Simulation summary

- Fe2CoNi in P3m1: MACE-MPA-0 (machine-learned potential) E_form 0.0 eV atom⁻¹
- Mo₃ReS₇Se in P3m1: DFT-LDA (remark: doubtful: it includes the strain energy of another functional's geometry) E_form -0.9 eV atom⁻¹
- Sr3Sn2O7 in Cmcm: DFT-LDA (remark: doubtful: it includes the strain energy of another functional's geometry) E_form -2.7 eV atom⁻¹
- CaMnTe₂ in C2/m: r²SCAN (remark: doubtful: it includes the strain energy of another functional's geometry) E_form -1.2 eV atom⁻¹